Simulation summary

## ordered Ga0.8Al0.2P in R3m
vdW-DF-C09 results
electron band mass: 0.34 m₀

## ZnNiTi2O6 in R3
DFT-PBE results
remark: doubtful
electron band mass: 3.11 m₀

## Cd4HgZnS6 in Cm
DFT (LDA) results
electron band mass: 0.07 m₀

## lanarkite (Pb2SO5), uniaxially strained by -2% along [010]
DFT-PBE results
electron band mass: 0.58 m₀

## SnPtS4 in C2/m, +1.5% uniaxial strain along [001]
PBE+D3(BJ) results
electron band mass: 0.57 m₀

## HgMg4Te5 in I-4
DFT-PBE results
electron band mass: 0.16 m₀

## Sr2TiSnO6 in P4/mmm, +2.25% [110]/[001] shear strain
DFT-PBEsol results
electron band mass: 0.40 m₀

## BaSr2Sn3O9 in P4/mmm, -1.5% isotropic strain within the (001) plane
DFT-PBEsol results
electron band mass: 0.20 m₀